DFT results

Compound & Symmetry & Theory & Result \\
\hline
Ba$_2$LaZn$_6$ & P6/mmm, #191 & r2SCAN & shortest Zn–Zn distance 2.62 Å; La–Zn nearest-neighbor distance 3.35 Å; Ba–Zn nearest-neighbor distance 3.43 Å \\
KCuCl$_4$ & P2$_1$/c, #14 & r²SCAN+rVV10 & Cu–Cl nearest-neighbor distance 2.15 Å; K–Cl nearest-neighbor distance 3.19 Å \\